Experiment gives unstrained Cd1 S1 (hexagonal) a band gap of 2.5 eV (direct, bulk). hybrid DFT (HSE06) predicts that Cd1 S1 (P63mc) (biaxially strained by -0.5% in the (10-10) plane) has a calculated energy gap of 2.11 eV.
PBE+U predicts that Co1 F6 Fe1 Rb1 (C2/m) has an average volume per atom of 16.1 Å3/atom.
SevenNet-l3i5 (machine-learned potential) predicts that Mg1 O6 Sn2 Zn1 (R3) has a bulk modulus B0 of 141 GPa.
LDA (VWN) predicts that ordered Ta0.5Nb0.5W (Pmmm) has a DOS near EF (about ±0.2 eV) of 0.720 states/eV per atom and a mean Fermi velocity ⟨vF⟩ of 6.423 10⁵ m/s.
PET-OMat-S (machine-learned potential) predicts that Al3 Co1 Cu2 (P4/mmm) has an arithmetic mean of the Voigt and Reuss shear moduli of 51.21 GPa, a polycrystalline Young's modulus (Hill) of 136.2 GPa, an elastic modulus C11 of 157.9 GPa, an elastic modulus C12 of 129.7 GPa, an elastic modulus C13 of 114.4 GPa and an elastic modulus C33 of 169.9 GPa.
HSE06@PBE gives C1 O2 (Fd-3m) a calculated minimum vertical band gap of 5.889 eV.
DFT (r2SCAN) predicts that Co1 In2 Ni1 (P4/mmm) has an average volume per atom of 15.2 Å3/atom.
PET-OMat-S (machine-learned potential) predicts that Al2 Bi1 La1 O6 (P42/mcm) (-3% (001) biaxial strain, out-of-plane dimension fixed) has a strain energy per atom of 28.12 meV/atom and an average in-plane normal stress (+ tensile, − compressive) of -14.75 GPa.